First-principles data

| Compound | Symmetry | Theory | Magnetic moment [μB per atom] |
|---|---|---|---|
| Fe3MoO6 | P-1 | r²SCAN+U | 0.20 |